First-principles data

orthorhombic SnO (Cmce)
functional: r2SCAN+rVV10
mh* (harmonic average over directions): 0.728 mₑ